First-principles data

We ran BEEF-vdW on O (Cmme) and found that its wavenumber of the lowest-lying optical phonon at the Brillouin zone centre (negative if imaginary) is 90.54 1/cm.

We ran r²SCAN+D3(BJ) on RbIBr (C2/m) and found that its relative permittivity εr (electronic contribution, averaged over directions) is 3.283 and its mean long-wavelength refractive index is 1.812.